Calculated properties

formula; space group; case; theory; remark; result; expt.
monoclinic CsClF2; #12; -; TPSS; -; electron band mass 1.61 m₀; -
cubic Fe6NiPtN2; #225; -; PET-OMat-S (machine-learned potential); -; "G_H 55.11 GPa; isotropic Young's modulus in the Voigt–Reuss–Hill (VRH) scheme 148.2 GPa; largest normal-mode wavenumber at the simulation cell's Brillouin-zone center 579.4 cm-1; E_mix (ref. Fe3PtN and Fe3NiN, both Pm-3m) 3.636 meV atom⁻¹; Hill-averaged Poisson ratio 0.344; aggregate compressional wave velocity V_P 5.030 km/s"; -
tetragonal Ba2SrAu; #123; neutral Au monovacancy, 32 atoms per supercell, pure elements as reference; r²SCAN+SOC; doubtful: it includes the strain energy of another functional's geometry; E_form 1.71 eV; -
rhombohedral SrPt4Ga2Al; #166; Na atom occupying a Sr lattice site, 1 out of 4; r²SCAN+SOC; -; D(E) averaged from about 0.4 eV below to about 0.4 eV above E_F 0.352 states/eV per atom; -
rhombohedral La3BiO; #166; Ge atom occupying a Bi lattice site, 1 out of 7; r2SCAN meta-GGA; -; "length of lattice vector a 7.155 Å; c lattice constant 8.750 Å; average bond length at the dopant site (12 nearest neighbors) 3.496 Å; ΔV_atom/V_atom -0.887 %"; -
cubic ZnInSn(110) surface; #216; d_slab = 4.6 Å; r2SCAN meta-GGA; -; surface formation energy 0.51 J/m^2; -
orthorhombic Hf3MnN; #63; -; PBEsol+DMFT; -; "largest lasting magnetic moment of any d shell in the paramagnetic regime 0.672 Bohr magnetons; max. d-shell μ_inst 2.082 Bohr magnetons"; -
rhombohedral Ag7In6(10-11) surface; #166; d_slab = 4.8 Å; r²SCAN+D4; -; surface formation energy 0.84 J/m^2; -
monoclinic ordered In0.5Ga0.5S(100) surface; #15; d_slab = 11.7 Å; r²SCAN+SOC; -; electron affinity 5.06 eV; -
Pt3Ag2; R-3m; (10-11) surface, 4.8 Å film; r2SCAN meta-GGA; -; D(E) averaged from about 0.2 eV below to about 0.2 eV above E_F 1.051 states/eV per atom; -
ReCr2O6; P42/mnm; (001) surface, 9.0 Å film; CHGNet 0.3.0 (machine-learned potential); -; surface formation energy 0.86 J/m^2; -
Cd3Ga2HfO8; Cm; neutral O vacancy (site 4 of 8), 28-atom cell, from the pure elements; MACE-MPA-0+D3(BJ) (machine-learned potential); -; E_form 2.82 eV; -
La4GePTe2; P2/m; -; DFT (PBEsol); -; D(E) averaged from about 0.4 eV below to about 0.4 eV above E_F 0.341 states/eV per atom; -
cubic UNi4Sn; #216; -; DFT (PBEsol); -; length of lattice vector a 6.945 Å; a = 6.984 Å (MgCu4Sn type)
trigonal LaRh2P2; #154; neutral La monovacancy, 30 atoms per supercell, pure elements as reference; BEEF-vdW; doubtful: it includes the strain energy of another functional's geometry; E_form 3.48 eV; -
tetragonal In4GaP4As(100) surface; #119; d_slab = 6.2 Å; HSE06 hybrid DFT; -; calculated band gap 0.85 eV; -
Co3Al; P-6m2; (11-20) surface, 3.8 Å film; PBEsol+DMFT; -; "largest lasting magnetic moment of any d shell in the paramagnetic regime 1.456 Bohr magnetons; max. d-shell μ_inst 1.819 Bohr magnetons; mass enhancement m*/m 3.343"; -
orthorhombic Ta5Pd(010) surface; #65; d_slab = 20.2 Å; BEEF-vdW; doubtful: it includes the strain energy of another functional's geometry; surface formation energy 2.88 J/m^2; -
ZnIn2Se4; -; Li atom occupying a Zn lattice site in a sheet, 1 out of 4; DFT (PBEsol); doubtful: the moment doesn't fit the electron count, so bands are partly filled on this k-mesh; "net spin magnetisation per cell 0.723 Bohr magnetons; largest local spin magnetic moment μ_spin 0.124 Bohr magnetons"; -
Na2Tl3Br5; -; thin (100)-oriented layer, around 13 Å in thickness, indices relative to the ordered structure's axes, outermost Tl exchanged for Cs; HSE06 hybrid DFT; -; calculated minimum direct band gap 3.933 eV; -
cubic Cs2LiCdF6; #225; -; DFT (PBEsol); -; "density 5.143 g/cm3; mean NN distance 2.330 Å; length of lattice vector a 8.639 Å; Cs–neighbour distance averaged over the 12 closest atoms 3.054 Å"; -
tetragonal BaZn2Ga6; #123; Li atom occupying a Ga lattice site (10-fold site), 1 out of 24; r²SCAN+SOC; doubtful: it includes the strain energy of another functional's geometry; energy of substitution -0.94 eV; -
delta-Al3Ni2; -; -; DFT (PBEsol); -; E_f -0.63 eV per atom; formation enthalpy = -67.5 kcal/mol (298 K)
tetragonal MgV2O4; #141; Au atom occupying a Mg lattice site, 1 out of 4; HSE06 hybrid DFT; not the ground state; "D(E) averaged from about 0.4 eV below to about 0.4 eV above E_F 0.077 states/eV per atom; DOS spin polarization near E_F 99.97 %; net spin magnetisation per cell 15 Bohr magnetons; largest local spin magnetic moment μ_spin 1.662 Bohr magnetons"; -
orthorhombic BaSe3(001) surface; #63; d_slab = 5.8 Å; r²SCAN+D4; -; surface formation energy 0.26 J/m^2; -
tetragonal RbMgBi; #129; -; SevenNet-0 (machine-learned potential); -; frequency of the lowest Γ-point optical mode (negative values denote imaginary frequencies) 44.90 cm-1; -
rhombohedral ordered Ta1.5Nb1.5Pt; #155; -; DFT (PBEsol); without LO-TO splitting; highest Γ-point phonon frequency 264 cm-1; -
LaCuIrGe2; I-4m2; -; r2SCAN meta-GGA; -; "length of lattice vector a 4.223 Å; c lattice constant 10.43 Å"; -
monoclinic Cd3Hg3S2Te4; #6; neutral Cd monovacancy (next to 4 Te), supercell size: 24 atoms; HSE06 hybrid DFT; -; "calculated widest DOS gap near the Fermi level E_F 0.411 eV; calculated ε(lowest unoccupied) − ε(highest occupied) 0.000 eV"; -
CaMgLa2; P4mm; (110) surface, 7.8 Å film; BEEF-vdW; doubtful: it includes the strain energy of another functional's geometry; surface formation energy 0.72 J/m^2; -
SrPd2Al; Pmmn; -; PET-MAD-S 1.6 (machine-learned potential); -; volume per atom 22.1 A^3/atom; -
WIr8; I4/mmm; (001) surface, 7.7 Å film; r²SCAN+SOC; doubtful: it includes the strain energy of another functional's geometry; surface formation energy 3.36 J/m^2; -